HSE06@PBE predicts that SiGe2N4 (P21/m) has a theoretical band gap of 4.44 eV.